{"compound": "bare Ir(111)", "system": "surface Ir atom (bonded to 9 Ir, and to C of the adsorbate; 0.1 Å above the adsorbate-free surface's top heavy atom) beside intact adsorbed CH3, coverage 0.98 per nm²", "method": "r2SCAN ΔSCF on r2SCAN+rVV10 geometries", "Ir 4f7/2 BE (vs. EF, one-point calibration to experiment) [eV]": 60.49, "XPS chemical shift of Ir 4f7/2 from the substrate component [eV]": -0.32, "Ir 4f7/2 core-level shift excluding final-state screening, relative to the same line of the substrate [eV]": -0.41, "final-state component of the Ir 4f7/2 CLS (referenced to the substrate line) [eV]": 0.09}